Calculated properties

r2SCAN meta-GGA predicts that ordered Cd0.125Zn0.875Se (F-43m, No. 216) has a strongest Raman line of 172 cm-1, a strongest Raman line percent of area of 29, a strongest Raman line efficiency of 27 ×10⁻⁹ per cm per sr, a total Raman efficiency of 93 ×10⁻⁹ per cm per sr and a mean electronic permittivity of 6.45.
HSE06+SOC predicts that p-type conduction in Ruddlesden-Popper Ba2ZrO4 has a Seebeck coefficient at 900 K (doping 1e+18 per cm³) of 834 μV/K, a Seebeck coefficient at 900 K (doping 1e+19 per cm³) of 636 μV/K, a Seebeck coefficient at 900 K (doping 1e+20 per cm³) of 438 μV/K and a Seebeck coefficient at 900 K (doping 1e+21 per cm³) of 242 μV/K.
r2SCAN meta-GGA predicts that Mg3V2O8 (R-3m) (at 300 K) has a cubic forces at classical thermal displacements percent of harmonic of 15, a four phonon percent of heat carrying phonons scattering of 5 and a tunnelling percent of conductivity of 5.
r2SCAN+rVV10 predicts that ordered Hf0.5Zr0.5S2 (C2/m, No. 12) has a rms displacement at 298 K (S, a) of 0.096 Å, a rms displacement at 298 K (S, b) of 0.085 Å and a rms displacement at 298 K (S, c) of 0.093 Å.